DFT results

Nb2AsP [Imm2, orthorhombic], neutral Cu at an interstitial site, 36-atom cell, μ_i = μ_i(pure element) by r2SCAN => formation energy E_f 1.70 eV
TiHfSe2Te2 [P3m1, trigonal], neutral Te-on-Se antisite (next to 3 Ti), 24-atom cell, μ_i = μ_i(pure element) by PBE+D3(BJ) => formation energy E_f 0.69 eV
tetradymite-type Sb2SeTe2 [R-3m, rhombohedral], neutral Se-on-Sb antisite, +2% biaxial (0001) strain, 35-atom supercell, elemental reference states by LDA (remark: doubtful: it includes the strain energy of another functional's geometry) => formation energy E_f 1.25 eV
SnCu6Ge [Pmm2, orthorhombic], neutral Sn-on-Ge antisite, 32-atom cell, μ_i = μ_i(pure element) by PBEsol => formation energy E_f 0.10 eV
Sn3SSe5, neutral Sn vacancy defect (next to 6 Se) in a sheet, 27-atom cell, μ_i = μ_i(pure element) by PBE (remark: doubtful: it includes the strain energy of another functional's geometry) => formation energy E_f 3.72 eV
Sn2S3Se [P-1, triclinic], neutral interstitial Se, 24-atom cell, μ_i = μ_i(pure element) by PBE+D3(BJ) => formation energy E_f 1.74 eV
zinc-blende GaP [F-43m], neutral Ga vacancy, 32-atom cell, Ga-rich by SevenNet-l3i5 (machine-learned potential) => formation energy E_f 3.02 eV
SnGe3Si3 [Imm2, orthorhombic], neutral Sn vacancy defect (next to 2 Ge and 2 Si), 28-atom cell, μ_i = μ_i(pure element) by WC (remark: doubtful: it includes the strain energy of another functional's geometry) => formation energy E_f 2.82 eV
laitakarite (Bi4Se3), neutral Se-on-Bi antisite (next to 6 Se), Se-rich case, periodic cell with 28 atoms by PBE+D3 (remark: doubtful: it includes the strain energy of another functional's geometry) => formation energy E_f 0.96 eV
Al3CuNi2 [Cmmm, orthorhombic], neutral Cu-on-Ni antisite, 24-atom cell, μ_i = μ_i(pure element) by PBE (remark: doubtful: it includes the strain energy of another functional's geometry) => formation energy E_f 1.02 eV
GeSi5 [C2/m, monoclinic], neutral Li at an interstitial site, Ge-rich case, periodic cell with 36 atoms by LDA => formation energy E_f 0.01 eV
hexagonal magnesium diboride, neutral H at an interstitial site, B-rich case, periodic cell with 24 atoms by r²SCAN+rVV10 (remark: doubtful: it includes the strain energy of another functional's geometry) => formation energy E_f 0.76 eV
W4TaY [F-43m, cubic], neutral Ta-on-W antisite, 24-atom cell, μ_i = μ_i(pure element) by PBEsol => formation energy E_f 0.09 eV
MgSiO3 (magnesium metasilicate) [R32, rhombohedral], neutral Mg-on-Si antisite, 40-atom cell, μ_i = μ_i(pure element) by SevenNet-l3i5 (machine-learned potential) => formation energy E_f 3.61 eV
Pt2Mo-type VNi2 [Immm], neutral V vacancy, 27-atom cell, Ni-rich by r2SCAN => formation energy E_f 2.12 eV
high-temperature tetragonal niobium oxyphosphate, neutral O vacancy defect (next to 1 P), 28-atom cell, μ_i = μ_i(pure element) by WC (remark: doubtful: it includes the strain energy of another functional's geometry) => formation energy E_f 4.60 eV